{"formula": "ligand-exchange pathway from IrF6 + AlH3 to IrHF5 + AlH2F in the gas phase", "xc": "r2SCAN-D4//ωB97X-D3(BJ)", "remark": "not checked against measurements; strong spin-orbit coupling is left out", "enthalpy of reaction at 298 K [kJ mol⁻¹]": -183.5}
{"formula": "vacuum-separated ZrO2 (001) slab containing 2 cation planes and constructed from the tetragonal structure (space group P42/nmc)", "case": "indexed on a 3.6 × 3.6 × 5.2 Å cell, with 2 × (O replaced by 2 F) on each face per 26 Å² cell", "xc": "r2SCAN+rVV10", "remark": "not checked against measurements; the film left that phase as it relaxed, and what it became depends on the search", "mean cation–anion bond length in cation layer 1 (numbered from the surface, average of the two faces) [Å]": 2.105}
{"formula": "amorphous phase of In-Ga-Zn-O with 1:3:6 cation stoichiometry", "case": "O atom (bonded to 2 Ga and 1 Zn; 3.77 Å from the defect) at interstitial H (charge -1; as a hydroxyl; nearest metals Ga at 2.3 Å, Zn at 2.4 Å, Zn at 2.7 Å, Zn at 2.8 Å and In at 3.0 Å)", "xc": "r²SCAN", "remark": "not checked against measurements; a learned potential made the glass; metals trap two of the electrons, and in HSE06 such forms are almost never as stable as charge +1; without the cell's charged background, about 0.2 eV higher per unit of positive charge; with the core hole its sign may differ", "initial-state ΔBE(O 1s) vs. the O mean in the defect-free film [eV]": -0.13, "defect-induced initial-state shift in the O 1s binding energy of the same atom [eV]": 0.10}
{"formula": "originally adsorbate-free amorphous HfO2 following oxygen-to-chlorine exchange (7.5 O removed per nm², 2 Cl added per O removed)", "case": "removal of one surface atom as HfCl4(g), 1.20 nm² cell", "xc": "r2SCAN+rVV10", "remark": "not checked against measurements; a rebuilt layer, which a real surface needn't reach; an upper bound; one patch of a glass that a learned potential made; the slab may be too thin", "E_removal (easiest site found, any ligands from the surface) [eV]": 1.07}
{"formula": "Si vacancy near the interface of SiO2 on 4H-SiC(11-20)", "case": "3.8 Å into the 4H-SiC from interface 2, at a site bonded to 4 C", "xc": "TASK", "remark": "one site in one model; shallow levels aren't counted; the defect moves or rebonds away from this site", "lowest-formation-energy charge state with the Fermi level at the valence band edge of 4H-SiC [e]": 2, "q(EF = EC), 4H-SiC [e]": -3}
{"formula": "O vacancy with added H near the amorphous Al2O3/amorphous InGaZnO4 interface", "case": "0.6 Å into the amorphous Al2O3 from interface 1", "xc": "HSE06", "remark": "one site in one model", "M_tot (spin) for charge state +1 [Bohr magnetons]": 0.00, "H–Al bond length, the shortest bond of the H atom, in charge state +1 [Å]": 1.752, "IAO atomic charge of H for the defect in charge state +1 [e]": -0.27}
{"formula": "*RuCl2(CO)3 + *AlH2 → *RuCl(CO)3 + *AlH2Cl on Al-terminated RuAl(100)", "xc": "rev-vdW-DF2", "remark": "this method missed its lab check; only an estimate, as no saddle converged", "activation energy relative to the separately adsorbed reactants [eV]": 0.67}
{"formula": "alpha-Al2O3", "sg": "R-3c", "case": "Hf on Al's site, charge 0, spin 1/2, about C3 symmetry, nucleus: Al with 6 O at 1.85 to 1.99 Å, 5.02 Å from the atom with the most spin, mean of 3 alike", "xc": "DD-PBE0 on HSE06 geometries", "²⁷Al quadrupolar coupling constant [MHz]": 2.53, "net unpaired spin inside the atomic Voronoi polyhedron [electrons]": 0.001}
{"formula": "gaseous SiF(OSiH3)", "case": "name: fluoro(siloxo)silicon", "xc": "ωB97X-D3(BJ)", "Hirshfeld charge of the silicon centre [e]": 0.38, "Hirshfeld charge q(F) [e]": -0.21, "Hirshfeld charge on the siloxo ligand [e]": -0.17}
{"formula": "amorphous SiO2 on an amorphous InGaZnO4 substrate", "case": "O atom (bonded to 1 Si at 1.67 Å and 2 In at 2.09 to 2.24 Å; 2.7 Å from the defect's centre; 0.3 Å into the amorphous SiO2 from the interface) at an O vacancy with added 2 F (charge 0; 1.3 Å into the amorphous InGaZnO4 from the interface) in a stack", "xc": "PBEsol ΔSCF on HSE06 geometries", "remark": "atoms' shifts narrowly missed their lab check; one small model of the interface", "O 1s BE shift vs. the same atom without the defect [eV]": 0.36, "O 1s ΔBE, initial-state part (with defect minus without, same atom) [eV]": 0.36, "final-state contribution to the O 1s core-level shift relative to the same atom without the defect [eV]": 0.00}
{"formula": "adsorbed layer of Cl atoms on Si-terminated TaSi2(10-12)", "case": "1.53 nm² cell", "xc": "rev-vdW-DF2", "remark": "not checked against measurements; the surface itself rearranges; may be far too high, as forms that rebuild the surface were set aside", "average formation energy per adsorbed species at 10.5 per square nanometre, relative to Cl2 in the gas phase [eV]": -1.83}
{"formula": "an adlayer of atomic O on Co/Si-terminated CoSi2(110)", "case": "1.21 nm² cell", "xc": "rev-vdW-DF2", "remark": "the surface itself rearranges; at best metastable in rev-vdW-DF2; the program warned about an electronic state; may be far too high, as forms that rebuild the surface were set aside", "work function for an areal density of 19.8 adsorbates per nm² [eV]": 5.98, "average Bader charge per adsorbate at a coverage of 19.8 nm⁻² [e]": -1.52}